Simulation summary

ωB97M-V//ωB97X-D3(BJ) run on dissociative ionization of gaseous CHF2CF2CHF2 into CHF2CF2CHF + F⁺ + 2 e⁻ by electron impact, parent molecule: 1,1,2,2,3,3-hexafluoropropane finished: thermochemical threshold energy at 0 K = 22.44 eV
CCSD(T)//ωB97X-D3(BJ) run on the gas-phase dissociative electron attachment e⁻ + InF2(NH2) → InF2⁻ + NH2 (remark: not checked against measurements) finished: thermochemical threshold energy at 0 K = -0.26 eV
r2SCAN-D4//ωB97X-D3(BJ) run on ionizing electron–molecule collision e + Sb(SH) → SH + Sb⁺ + 2e in the gas phase (remark: not checked against measurements; an atom's spin-orbit lowering may be too small) finished: thermochemical threshold energy at 0 K = 11.30 eV
PBE0-D3(BJ)//ωB97X-D3(BJ) run on gas-phase ion-pair formation e⁻ + GaF3(NCMe) → GaF3⁻ + MeCN⁺ + e⁻, NCMe: acetonitrile (remark: not checked against measurements) finished: thermochemical threshold energy at 0 K = 11.08 eV
PBE0-D3(BJ)//ωB97X-D3(BJ) run on the gas-phase dissociative electron attachment e⁻ + Ga(SiMe3)Cl2 → GaCl2 + SiMe3⁻ (remark: not checked against measurements) finished: thermochemical threshold energy at 0 K = 2.34 eV
B2GP-PLYP-D3(BJ)//ωB97X-D3(BJ) run on dissociative ionization of gaseous TaClBr into TaCl + Br⁺ + 2 e⁻ by electron impact (remark: not checked against measurements; includes a large, rough spin-orbit shift; a ground state's spin is unsure; spin-contaminated) finished: thermochemical threshold energy at 0 K = 16.19 eV
B2GP-PLYP-D3(BJ)//ωB97X-D3(BJ) run on electron-induced heterolytic dissociation Ir(CO)2 → Ir(CO)⁻ + CO⁺ in the gas phase (remark: not checked against measurements; includes a large, rough spin-orbit shift) finished: thermochemical threshold energy at 0 K = 14.64 eV
PBE0-D3(BJ)//ωB97X-D3(BJ) run on the gas-phase dissociative electron attachment e⁻ + Si(OH)(OEt)3 → Si(OEt)3 + OH⁻ (remark: not checked against measurements) finished: thermochemical threshold energy at 0 K = 4.06 eV
B2GP-PLYP-D3(BJ)//ωB97X-D3(BJ) run on the gas-phase dissociative electron attachment e⁻ + SnF2(OH)2 → SnF(OH)2 + F⁻ (remark: not checked against measurements) finished: thermochemical threshold energy at 0 K = 1.32 eV
PBE0-D3(BJ)//ωB97X-D3(BJ) run on gas-phase dissociative electron attachment e⁻ + ZnMe(iBu) → ZnMe⁻ + iBu (remark: not checked against measurements) finished: thermochemical threshold energy at 0 K = 2.10 eV
ωB97M-V//ωB97X-D3(BJ) run on gas-phase ion-pair formation e⁻ + BMeCl → BCl⁻ + CH3⁺ + e⁻ (remark: not checked against measurements) finished: thermochemical threshold energy at 0 K = 12.57 eV
r2SCAN-D4//ωB97X-D3(BJ) run on dissociation of an isolated GeClBr molecule into GeCl and Br⁻ upon capture of a free electron (remark: not checked against measurements) finished: thermochemical threshold energy at 0 K = 0.23 eV